{"formula": "ligand-exchange pathway from IrF6 + GeH4 to IrHF5 + GeH3F in the gas phase", "xc": "ωB97X-D3(BJ)", "length of the reacting Ir–F bond in the first reactant [Å]": 1.83, "Mayer's bond order for the reacting iridium-fluorine bond in the first-listed reactant": 0.96, "atomic charge of Ir in the first reactant from Hirshfeld population analysis [e]": 0.87, "Ge–H bond length (reacting bond, second reactant) [Å]": 1.53, "Mayer bond index for the Ge-H bond that reacts in the second reactant": 0.96, "Hirshfeld (stockholder) charge of germanium in the second reactant [e]": 0.24}